NaHg<sub>2</sub> (#180) was studied in a learned potential, harmonic, on a structure that the potential relaxed and DFT didn't, where its wavenumber of the lowest-lying q = 0 optical phonon computed with an ML potential (negative for an unstable mode) equals -20 1/cm, its maximum phonon frequency at Γ from a machine-learned interatomic potential (no NAC) equals 174 1/cm, its lowest phonon frequency at cell-doubling wavevectors from a machine-learning potential (negative if imaginary) equals -16 1/cm, its largest imaginary phonon frequency from a machine-learning potential (given as negative, 0 if none) equals -20 1/cm and its upper limit of the phonon spectrum predicted by an ML potential equals 175 1/cm.